Within HSE06 ΔSCF on r2SCAN+rVV10 geometries, a surface O atom (bonded to H and Hf, and to Ru of the adsorbate; 0.1 Å above the adsorbate-free surface's top heavy atom) beside the adsorbed product of the step Ru(dmbd)(CO)3 → Ru(dmbd)(CO)2* + CO (dmbd = 2,3-dimethylbutadiene) on hydroxylated m-HfO2(-111) with terminal and bridging OH coverages of 2.3 and 2.3 nm⁻² (coverage 0.76 per nm²) (remark: its lab check passed, but had no case like this; the product may have lower forms) is found to have an O 1s binding energy (referenced to the vacuum level of the adsorbate-free surface, calibrated to one measured line) of 536.29 eV and an O 1s core-level shift with respect to the substrate line of 1.10 eV.